Simulation summary

When the dissociation step *SiH2OH → *SiH2 + *OH on the (110) facet of Mo is calculated with harmonic transition-state theory on r2SCAN+rVV10//rev-vdW-DF2 (remark: the same calculation in rev-vdW-DF2 missed its lab check on barriers), the log10 of the forward rate coefficient in s⁻¹ at 200 °C is 6.3, the log10 of the forward rate coefficient in s⁻¹ at 300 °C is 7.4, the log10 of the forward rate coefficient in s⁻¹ at 400 °C is 8.1 and the log10 of the reverse reaction rate per site in s⁻¹ at unit coverages and 300 °C is 4.0.
When vacancies created by randomly removing Al atoms in AuAl (P2_1/m, No. 11) (concentration 12% on the aluminum sublattice, 6.0 per 100 sites overall, frozen ions, orientationally averaged) is calculated with r2SCAN + Kubo-Greenwood on PBEsol geometries (remark: not checked against measurements; the perfect host distorts too; a cell changed shape, which a film might not allow), the residual resistivity ρ0 is 45.8 μΩ-cm and the specific residual resistivity of the defects ρ0/c is 7.6 μΩ cm per % of sites.